crystal	symmetry	case	functional	remark	result
LuNi2Si2	I4/mmm, No. 139	under uniaxial strain of -2% in the [100] direction	HSE06 hybrid DFT	-	DOS within ~0.2 eV of EF 0.425 states/eV per atom; ΔE vs. the undeformed cell 3.424 meV atom⁻¹; uniaxial normal stress (compression negative) -3.759 GPa
delta-Sb2Te	-	under uniaxial strain of -0.8% in the [1-100] direction	r2SCAN meta-GGA	-	DOS within ~0.2 eV of EF 0.073 states/eV per atom
CaNiCu2	R3m, No. 160	-	SCAN	-	DOS within ~0.2 eV of EF 0.432 states/eV per atom; mean magnitude of the group velocity on the Fermi surface 5.822 10⁵ m/s
Y3Ru2Au	P4/mmm, No. 123	-	DFT-LDA	-	DOS within ~0.2 eV of EF 0.500 states/eV per atom
SrLaAg2Ga2	P-3m1	-	r2SCAN meta-GGA	-	DOS within ~0.2 eV of EF 0.897 states/eV per atom
LuPd2Ag	P4/mmm	on the lattice of ScPd2Ag	r2SCAN+D3(BJ)-ATM+SOC	-	DOS within ~0.2 eV of EF 0.342 states/eV per atom; mean magnitude of the group velocity on the Fermi surface 2.826 10⁵ m/s
Pt2NiAl3	R3m	+0.5% biaxial strain in the (11-20) plane	BLYP	-	DOS within ~0.2 eV of EF 0.460 states/eV per atom
AgTi2As3	P-4m2, No. 115	-	OFR2	-	DOS within ~0.2 eV of EF 0.492 states/eV per atom
NiGe	P213, No. 198	lattice fixed to that of NiSi	r2SCAN+SOC	-	DOS within ~0.2 eV of EF 0.317 states/eV per atom
L21 MnFe2Si	-	shear strain of +3.6% between the [110] and [001] directions	DFT-LDA	-	DOS within ~0.2 eV of EF 0.984 states/eV per atom; mean magnitude of the group velocity on the Fermi surface 1.363 10⁵ m/s; DOS spin polarization near EF 97.66 %; maximum site-projected spin moment 2.771 μ_B
Mo3IrRhAl3	P3m1, No. 156	-	BLYP	doubtful: the average over energy may be far from the value at the Fermi level itself, and can even change the other way	DOS within ~0.2 eV of EF 0.562 states/eV per atom
VNi6Bi	P4/mmm, No. 123	(001)-plane biaxial strain: -1%	WC	doubtful: the average over energy may be far from the value at the Fermi level itself, and can even change the other way	DOS within ~0.2 eV of EF 0.815 states/eV per atom
MgLaPtAu	R3m	-	DFT-LDA	-	DOS within ~0.2 eV of EF 0.474 states/eV per atom; mean magnitude of the group velocity on the Fermi surface 5.713 10⁵ m/s
BaCa	Pm-3m, No. 221	-	HSE03	-	DOS within ~0.2 eV of EF 1.465 states/eV per atom; mean magnitude of the group velocity on the Fermi surface 2.724 10⁵ m/s
Ti4NO	P2/m, No. 10	lattice fixed to that of Ti4CO	DFT (PBEsol)	-	DOS within ~0.2 eV of EF 0.696 states/eV per atom
CsKSbF6	P3m1, No. 156	lattice fixed to that of CsKBiF6	MS-PBEl	-	DOS within ~0.2 eV of EF 0.515 states/eV per atom
Zr2TiNb6	Fmmm, No. 69	-	r2SCAN+D3(BJ)	-	DOS within ~0.2 eV of EF 1.489 states/eV per atom
NbPtAl2	P4/mmm, No. 123	under uniaxial strain of +1.5% in the [001] direction, other dimensions fixed	MN15-L	-	DOS within ~0.2 eV of EF 0.400 states/eV per atom; mean magnitude of the group velocity on the Fermi surface 4.876 10⁵ m/s
SrMg2InSn	I4mm, No. 107	shear strain of +5.4% between the [110] and [001] directions	HSE06 hybrid DFT	-	DOS within ~0.2 eV of EF 0.224 states/eV per atom; ΔE vs. the undeformed cell 8.782 meV atom⁻¹; shear stress component 1.838 GPa
HfPdAuGa	F-43m, No. 216	-	DFT-LDA	-	DOS within ~0.2 eV of EF 0.417 states/eV per atom; mean magnitude of the group velocity on the Fermi surface 6.452 10⁵ m/s
RuAl5	P2/m	-	WC	-	DOS within ~0.2 eV of EF 0.404 states/eV per atom
VRuO4	Cmmm	-	DFT (PBEsol)	-	DOS within ~0.2 eV of EF 0.577 states/eV per atom; Voigt–Reuss–Hill shear modulus 114.7 GPa; VRH Young's modulus 301.9 GPa; isotropic Poisson ratio (VRH) 0.316; vL (polycrystal) 8.387 km s⁻¹; polycrystalline shear wave velocity 4.352 km s⁻¹
Ta4MoW5	P4/mmm, No. 123	-	LDA (VWN)	-	DOS within ~0.2 eV of EF 0.517 states/eV per atom
YbCd2Sb2	P-3m1, No. 164	-	PBEsol+SOC	-	DOS within ~0.2 eV of EF 0.053 states/eV per atom